Simulation summary

Formula, Space group, Theory, Result
monoclinic In2Zn3Ag8, P2/m, r²SCAN, "ħω_p (intraband, unscreened) 6.36 eV; lowest unscreened intraband plasma energy over electric-field directions 6.31 eV; lowest volume plasmon energy Ep 8.64 eV; −ε1/ε2 at 633 nm 1.4; solar absorptance αs (opaque) 18 %; fraction of daylight transmitted by a 10-nm-thick film 25 %"
Zr2Rh3Al, P63/mmc, r²SCAN, "ħω_p (intraband, unscreened) 3.59 eV; lowest unscreened intraband plasma energy over electric-field directions 2.94 eV; lowest volume plasmon energy Ep 17.69 eV; −ε1/ε2 at 633 nm 0.23; solar absorptance αs (opaque) 37 %; fraction of daylight transmitted by a 10-nm-thick film 18 %"
Ba2Ag3AlSn4, P-4m2, r²SCAN, "ħω_p (intraband, unscreened) 4.34 eV; lowest unscreened intraband plasma energy over electric-field directions 2.18 eV; lowest volume plasmon energy Ep 11.32 eV; solar absorptance αs (opaque) 45 %; fraction of daylight transmitted by a 10-nm-thick film 26 %; spectral extent of optical hyperbolicity 0.05 eV"
orthorhombic AuRhNiSc, Pmmm, r²SCAN, "ħω_p (intraband, unscreened) 4.01 eV; lowest unscreened intraband plasma energy over electric-field directions 3.79 eV; lowest volume plasmon energy Ep 11.83 eV; solar absorptance αs (opaque) 43 %; fraction of daylight transmitted by a 10-nm-thick film 12 %; spectral extent of optical hyperbolicity 0.00 eV"
tetragonal AlPd5Zr, P4/mmm, r²SCAN, "ħω_p (intraband, unscreened) 4.06 eV; lowest unscreened intraband plasma energy over electric-field directions 3.31 eV; lowest volume plasmon energy Ep 9.58 eV; threshold photon energy ħω_ib for interband absorption 0.68 eV; solar absorptance αs (opaque) 46 %; fraction of daylight transmitted by a 10-nm-thick film 10 %"
tetragonal MnV2, I4/mmm, r²SCAN, "ħω_p (intraband, unscreened) 5.07 eV; lowest unscreened intraband plasma energy over electric-field directions 3.98 eV; lowest volume plasmon energy Ep 10.47 eV; solar absorptance αs (opaque) 38 %; fraction of daylight transmitted by a 10-nm-thick film 12 %; spectral extent of optical hyperbolicity 0.00 eV"
hexagonal Zn3Ag6Ba2, P-62m, r²SCAN, "ħω_p (intraband, unscreened) 4.07 eV; lowest volume plasmon energy Ep 7.78 eV; −ε1/ε2 at 633 nm 0.74; solar absorptance αs (opaque) 33 %; fraction of daylight transmitted by a 10-nm-thick film 29 %; spectral extent of optical hyperbolicity 0.00 eV"
orthorhombic NiZrHf, Fmmm, r²SCAN, "ħω_p (intraband, unscreened) 2.68 eV; lowest unscreened intraband plasma energy over electric-field directions 2.61 eV; lowest volume plasmon energy Ep 16.60 eV; −ε1/ε2 at 633 nm 0.37; solar absorptance αs (opaque) 34 %; fraction of daylight transmitted by a 10-nm-thick film 22 %"
orthorhombic GaCuTi, Cmcm, r²SCAN, "ħω_p (intraband, unscreened) 3.62 eV; lowest unscreened intraband plasma energy over electric-field directions 2.18 eV; lowest volume plasmon energy Ep 15.72 eV; solar absorptance αs (opaque) 45 %; fraction of daylight transmitted by a 10-nm-thick film 19 %; spectral extent of optical hyperbolicity 0.00 eV"
monoclinic AgPt2Ge4, C2/m, r²SCAN, "ħω_p (intraband, unscreened) 5.39 eV; lowest unscreened intraband plasma energy over electric-field directions 3.87 eV; lowest volume plasmon energy Ep 16.41 eV; −ε1/ε2 at 633 nm 0.56; solar absorptance αs (opaque) 35 %; fraction of daylight transmitted by a 10-nm-thick film 30 %"
trigonal Nb3S4, P-3m1, r2SCAN+rVV10, "ħω_p (intraband, unscreened) 4.07 eV; lowest unscreened intraband plasma energy over electric-field directions 1.26 eV; lowest volume plasmon energy Ep 10.42 eV; solar absorptance αs (opaque) 54 %; fraction of daylight transmitted by a 10-nm-thick film 36 %; spectral extent of optical hyperbolicity 0.56 eV"
tetragonal Pt5Pd, P4/mmm, r²SCAN, "ħω_p (intraband, unscreened) 7.68 eV; lowest unscreened intraband plasma energy over electric-field directions 7.45 eV; −ε1/ε2 at 633 nm 1.1; solar absorptance αs (opaque) 19 %; fraction of daylight transmitted by a 10-nm-thick film 18 %; spectral extent of optical hyperbolicity 0.00 eV"
MnRh5Al4, P4/mmm, r²SCAN, "ħω_p (intraband, unscreened) 4.09 eV; lowest unscreened intraband plasma energy over electric-field directions 3.64 eV; lowest volume plasmon energy Ep 19.65 eV; solar absorptance αs (opaque) 46 %; fraction of daylight transmitted by a 10-nm-thick film 27 %; spectral extent of optical hyperbolicity 0.00 eV"
tetragonal AlZn4Cu3Y2, P-4m2, r²SCAN, "ħω_p (intraband, unscreened) 5.96 eV; lowest unscreened intraband plasma energy over electric-field directions 4.36 eV; lowest volume plasmon energy Ep 13.29 eV; −ε1/ε2 at 633 nm 1.6; solar absorptance αs (opaque) 27 %; fraction of daylight transmitted by a 10-nm-thick film 48 %"
Ba4Pd3, I-43d, r²SCAN, "ħω_p (intraband, unscreened) 1.98 eV; lowest volume plasmon energy Ep 7.22 eV; solar absorptance αs (opaque) 54 %; fraction of daylight transmitted by a 10-nm-thick film 41 %; mean ε2 over 800–2500 nm (interband only, no Drude term) 17"
MgRuSb, Pnma, r²SCAN, "ħω_p (intraband, unscreened) 3.04 eV; lowest unscreened intraband plasma energy over electric-field directions 2.32 eV; lowest volume plasmon energy Ep 17.30 eV; solar absorptance αs (opaque) 50 %; fraction of daylight transmitted by a 10-nm-thick film 26 %; spectral extent of optical hyperbolicity 0.00 eV"
rhombohedral GaCo4Mn2Si, R-3m, r²SCAN, "ħω_p (intraband, unscreened) 3.47 eV; lowest unscreened intraband plasma energy over electric-field directions 3.42 eV; solar absorptance αs (opaque) 50 %; fraction of daylight transmitted by a 10-nm-thick film 26 %; mean ε2 over 800–2500 nm (interband only, no Drude term) 21"
tetragonal GaZn4Mg5, P4/mmm, r²SCAN, "ħω_p (intraband, unscreened) 8.43 eV; lowest unscreened intraband plasma energy over electric-field directions 8.09 eV; lowest volume plasmon energy Ep 12.13 eV; −ε1/ε2 at 633 nm 3.6; solar absorptance αs (opaque) 13 %; fraction of daylight transmitted by a 10-nm-thick film 28 %"
LaPd2BiSb, P4/nmm, r²SCAN, "ħω_p (intraband, unscreened) 3.69 eV; lowest unscreened intraband plasma energy over electric-field directions 3.21 eV; lowest volume plasmon energy Ep 11.79 eV; solar absorptance αs (opaque) 45 %; fraction of daylight transmitted by a 10-nm-thick film 30 %; spectral extent of optical hyperbolicity 0.00 eV"
La6GeAs2S3, C2/m, r2SCAN+rVV10, "ħω_p (intraband, unscreened) 3.57 eV; lowest volume plasmon energy Ep 11.50 eV; solar absorptance αs (opaque) 66 %; fraction of daylight transmitted by a 10-nm-thick film 58 %; spectral extent of optical hyperbolicity 0.00 eV; mean ε2 over 800–2500 nm (interband only, no Drude term) 3.2"
hexagonal Ga3Pd2La3, P-62m, r²SCAN, "ħω_p (intraband, unscreened) 3.69 eV; lowest unscreened intraband plasma energy over electric-field directions 2.90 eV; lowest volume plasmon energy Ep 12.68 eV; −ε1/ε2 at 633 nm 0.52; solar absorptance αs (opaque) 38 %; fraction of daylight transmitted by a 10-nm-thick film 29 %"
cubic SnCo4Hf, F-43m, r²SCAN, "ħω_p (intraband, unscreened) 2.10 eV; lowest volume plasmon energy Ep 16.32 eV; −ε1/ε2 at 633 nm 0.01; solar absorptance αs (opaque) 40 %; fraction of daylight transmitted by a 10-nm-thick film 16 %; mean ε2 over 800–2500 nm (interband only, no Drude term) 42"
monoclinic In4Se3S2, C2/m, r2SCAN+rVV10, "ħω_p (intraband, unscreened) 3.79 eV; lowest unscreened intraband plasma energy over electric-field directions 2.45 eV; lowest volume plasmon energy Ep 1.69 eV; spectral width of the transmission window above the plasmon 0.37 eV; solar absorptance αs (opaque) 59 %; fraction of daylight transmitted by a 10-nm-thick film 68 %"
Ba2PdAg2, C2/m, r²SCAN, "ħω_p (intraband, unscreened) 2.94 eV; lowest unscreened intraband plasma energy over electric-field directions 2.48 eV; lowest volume plasmon energy Ep 7.23 eV; −ε1/ε2 at 633 nm 0.12; solar absorptance αs (opaque) 50 %; fraction of daylight transmitted by a 10-nm-thick film 43 %"
trigonal CrZrAs2, P-3m1, r²SCAN, "ħω_p (intraband, unscreened) 3.05 eV; lowest unscreened intraband plasma energy over electric-field directions 2.19 eV; lowest volume plasmon energy Ep 18.59 eV; solar absorptance αs (opaque) 50 %; fraction of daylight transmitted by a 10-nm-thick film 36 %; spectral extent of optical hyperbolicity 0.00 eV"
trigonal Pt2SbTe3, P-3m1, r2SCAN+rVV10, "ħω_p (intraband, unscreened) 4.76 eV; lowest unscreened intraband plasma energy over electric-field directions 3.89 eV; lowest volume plasmon energy Ep 18.84 eV; −ε1/ε2 at 633 nm 0.08; solar absorptance αs (opaque) 36 %; fraction of daylight transmitted by a 10-nm-thick film 18 %"
Fe2C, Pnnm, r²SCAN, "ħω_p (intraband, unscreened) 3.90 eV; lowest unscreened intraband plasma energy over electric-field directions 3.56 eV; lowest volume plasmon energy Ep 12.73 eV; solar absorptance αs (opaque) 44 %; fraction of daylight transmitted by a 10-nm-thick film 23 %; spectral extent of optical hyperbolicity 0.00 eV"
orthorhombic PtYSi, Pnma, r²SCAN, "ħω_p (intraband, unscreened) 4.15 eV; lowest unscreened intraband plasma energy over electric-field directions 3.47 eV; lowest volume plasmon energy Ep 16.38 eV; solar absorptance αs (opaque) 49 %; fraction of daylight transmitted by a 10-nm-thick film 35 %; spectral extent of optical hyperbolicity 0.00 eV"
orthorhombic Zn9Pt2Sc3, Immm, r²SCAN, "ħω_p (intraband, unscreened) 3.77 eV; lowest unscreened intraband plasma energy over electric-field directions 2.95 eV; lowest volume plasmon energy Ep 13.68 eV; −ε1/ε2 at 633 nm 0.45; solar absorptance αs (opaque) 36 %; fraction of daylight transmitted by a 10-nm-thick film 30 %"
hexagonal Ga4In7, P-6m2, r²SCAN, "ħω_p (intraband, unscreened) 6.15 eV; lowest unscreened intraband plasma energy over electric-field directions 6.07 eV; lowest volume plasmon energy Ep 11.77 eV; −ε1/ε2 at 633 nm 1.7; solar absorptance αs (opaque) 13 %; fraction of daylight transmitted by a 10-nm-thick film 13 %"
orthorhombic In6ScY5, Immm, r²SCAN, "ħω_p (intraband, unscreened) 3.52 eV; lowest unscreened intraband plasma energy over electric-field directions 3.43 eV; lowest volume plasmon energy Ep 12.52 eV; −ε1/ε2 at 633 nm 0.10; solar absorptance αs (opaque) 40 %; fraction of daylight transmitted by a 10-nm-thick film 19 %"
tetragonal NiCo2V, P4/mmm, r²SCAN, "ħω_p (intraband, unscreened) 3.83 eV; lowest unscreened intraband plasma energy over electric-field directions 3.72 eV; lowest volume plasmon energy Ep 11.88 eV; −ε1/ε2 at 633 nm 0.10; solar absorptance αs (opaque) 33 %; fraction of daylight transmitted by a 10-nm-thick film 8 %"